Calculated properties

compound & symmetry & method & G-modulus [GPa] & elastic modulus [GPa] \\
\hline
cubic HgSc₂S₄ & Fd3̄m, cubic & r2SCAN+rVV10 & 25 & 67 \\
rhombohedral KLa₃Te₄ & R3̄m, rhombohedral & r2SCAN+rVV10 & 20 & 51 \\
monoclinic scandium(III) telluride & P2/m, monoclinic & r2SCAN+rVV10 & 24 & 59 \\
rhombohedral Ti₂MoN₃ & R3̄m, rhombohedral & DFT (r2SCAN) & 155 & 399 \\